First-principles data

FeIrB, (100) film, about 8 Å thick (on the ordered crystal's own axes), with Mn for the outermost Fe
functional: HSE06
net magnetic moment μ: 1.1 μB per atom

MoVTi₂C₄ (R3m, #160), W substituting for vanadium (W_V), 1-in-4 replacement
functional: SevenNet-l3i5 (machine-learned potential)
substitution energy E_sub: 0.6 eV

BiSb3Se4Te2 (Cm)
functional: PET-MAD-S 1.6+D3(BJ) (machine-learned potential)
volume: 29 Å^3/atom

Pd₈Rh (I4/mmm, #139), neutral Pd vacancy (V_Pd) (next to 11 Pd and 1 Rh), 27-atom cell, Rh-rich growth conditions
functional: HSE06
remark: doubtful: it includes the strain energy of another functional's geometry
formation enthalpy: 1.4 eV

Bi₃Nb₁₂Sb (Fm3̄, #202)
functional: MS2
remark: doubtful: it includes the strain energy of another functional's geometry
formation enthalpy: -0.2 eV atom⁻¹

Fe2Pt3Ni3 (F222), neutral Pt vacancy (next to 4 Fe, 6 Ni and 2 Pt), 32-atom cell, from the pure elements
functional: HSE06
remark: doubtful: it includes the strain energy of another functional's geometry
formation enthalpy: 2.1 eV

AgAu₂Pd₅ (Pbam, #55), Li substituting for Ag (Li_Ag), 1-in-4 replacement
functional: HSE06
substitution energy E_sub: -1.1 eV

TiHfSi₄ (F222, #22)
functional: r2SCAN
density of states within about 0.2 eV of the Fermi energy: 0.319 states/eV per atom

VTa₂O₆ (P4₂/mnm, #136), Bi substituting for Ta (Bi_Ta), 1-in-8 replacement
functional: HSE06
remark: not the ground state
substitution energy E_sub: 5.8 eV

Ir₄Sb₃AsTe₄ (P1, #1)
functional: PBEsol
remark: doubtful
direction-averaged hole mass mh (harmonic mean): 0.288 m₀

Ge₄SeTe₃ (Cm, #8), neutral Te vacancy (V_Te) (site 1 of 3), pure-element reservoirs, 32-atom supercell
functional: LDA
remark: doubtful: it includes the strain energy of another functional's geometry
formation enthalpy: 2.3 eV

Fe5Pt6Ni (Cmmm), neutral Fe-on-Pt antisite (next to 6 Fe, 2 Ni and 4 Pt), 36-atom cell
functional: r2SCAN+rVV10
density of states within about 0.4 eV of the Fermi energy: 0.604 states/eV per atom
electron spin polarization in an energy window around EF: -55.93 %
net spin magnetic moment per cell: 60.88 Bohr magnetons
maximum site-projected spin moment: 3.430 Bohr magnetons